Calculated properties

scheelite-type GeO4Zr(101) slab, top layer ZrO, then O | r²SCAN | energy of occupied surface states above the valence band maximum 0.46 eV | mean tensile surface stress (τ11 + τ22)/2 1.0 N/m
double perovskite O6SbSr2Y(10-1) slab, top layer O, then O and O | r²SCAN | energy of occupied surface states above the valence band maximum 0.60 eV | E_CBM − ESS (lowest unoccupied surface state) 1.31 eV | mean tensile surface stress (τ11 + τ22)/2 1.3 N/m